Q: What does DFT (r2SCAN) give for the ScZrZn$_2$ (110) surface in P4/mmm (11.5-Å-thick slab)?
A: The work function φ is 3.93 eV.

Q: What does DFT (r2SCAN) give for the FrLi$_2$As (010) surface in Pmmn (14.1-Å-thick slab)?
A: The γ$_{surf}$ is 0.34 J m⁻².

Q: What does MS2 give for a $\mathrm{Ir_{Te}}$ center (3-fold site) in Ga$_2$Te$_5$ in I4/m (1-in-20 replacement) (remark: doubtful: it includes the strain energy of another functional's geometry)?
A: The substitution energy is 2.57 eV.

Task: estimate the hybrid DFT (HSE06) result for the Fe$_2$Al (0001) surface in P-3m1 (12.7-Å-thick slab).
Answer: DOS near E$_F$ (about ±0.2 eV) 0.282 states/eV per atom, degree of spin polarisation around E$_F$ -8.51 % and maximum spin magnetic moment on a single atom 2.944 Bohr magnetons